Calculated properties

With DFT-r2SCAN, we obtain for In-on-Hf substitutional defect near the amorphous HfO2/amorphous InGa3Zn2O8 heterointerface (0.4 Å into the amorphous HfO2 from interface 1, at a site bonded to 6 O) (remark: one site in one model; involves a charge at which the stack's own anions bond to each other; not converged with the cell's size; the same calculation in HSE06 missed its lab check) a thermodynamic charge-state transition energy (+1/-1) measured from the valence band top of amorphous InGa3Zn2O8 of 0.85 eV.
With DFT-r2SCAN, we obtain for missing O atom with N added, near the boundary of amorphous Al2O3 on amorphous InGa3Zn2O8 (5.2 Å into the amorphous Al2O3 from interface 1) (remark: one site in one model; a metastable level in HSE06; includes a wider rearrangement of the stack; the same calculation in HSE06 missed its lab check) a thermodynamic charge-state transition energy (+4/+3) measured from the valence band top of amorphous InGa3Zn2O8 of 0.35 eV, a thermodynamic charge-state transition energy (+3/+2) measured from the valence band top of amorphous InGa3Zn2O8 of 0.68 eV and a thermodynamic charge-state transition energy (+2/+1) measured from the valence band top of amorphous InGa3Zn2O8 of 0.74 eV.